Simulation summary

[LDA] niobium nitride (Nb₃N) (Pnma), (031) surface: surface formation energy = 2.8 J m-2
[r²SCAN] SrPt4P6 (C2/c): cell volume per atom = 17 A^3/atom
[r²SCAN+rVV10] CdGaSnSb3 (Imm2): G-modulus = 22 GPa, modulus of elasticity = 57 GPa
[r²SCAN+rVV10] cesium thorium telluride (Cs₂ThTe₃) (C2/m): theoretical density = 5.42 g cm⁻³, energy relative to competing phases = -44 meV per atom, E_coh = 4.04 eV atom⁻¹